DFT results

| Crystal | Case | Method | Remark | Result |
|---|---|---|---|---|
| a-HfO$_{2}$ (6.7 OH/nm²) | reaction HfCl4 → HfCl3* + Cl* at a full inhibitor layer of butyl(dimethylamino)dimethylsilane (bound by SiMe2(nBu)(NMe2) + H* → SiC6H15* + C2H7N; 2.5 per nm²), A = 1.19 nm², P = 10 Pa | transition-state theory on ωB97M-V//r²SCAN+rVV10 | not checked against measurements; from a constrained structure, not a true saddle; in the adsorbed product the ligand only bridges to the surface; one patch of a glass that a learned potential made; other bonds change too; the top may be a constrained point on the way into the layer; the top of the way in, as none of the reaction's own was located; with estimated vibrations | log10 of the back-reaction rate constant in s⁻¹ at 250 °C -11.8 |
| clean TiN (100) facet | reaction MoCl5 → MoCl4* + Cl* at a full inhibitor layer of iodoethane (bound by EtI → C2H5* + I*; 1.7 per nm²), 1.78 nm² supercell | optB88-vdW//r²SCAN+rVV10 | not checked against measurements; its electronic state is in doubt; the inhibitors move aside, over an unknown barrier | transition-state energy referenced to the reactants at infinite separation -4.09 eV; transition-state energy relative to the adsorbed state 0.89 eV; E$_{TS}$(inhibited) − E$_{TS}$(uninhibited), each at its best site 0.98 eV; E(adsorbed products) − E(separated reactants) -4.81 eV |
| a-SiO$_{2}$ (4.1 OH/nm²) | reaction O-H* + Ru(tmm)(CO)3 → O-Ru(CO)3(tmm·H)* (Ru(tmm)(CO)3 = tricarbonyl(trimethylenemethane)ruthenium) at a full inhibitor layer of phenol (bound by phenol + OH* → C6H5O* + H2O; 4.1 per nm²), less one molecule per cell,, A = 1.45 nm², P = 10 Pa | transition-state theory on ωB97M-V//r²SCAN+rVV10 | not checked against measurements; from a constrained structure, not a true saddle; one patch of a glass that a learned potential made; the slab has a lower form; with estimated vibrations | log k (base 10, k in s⁻¹) for the surface reaction from the adsorbed state at 250 °C -3.1 |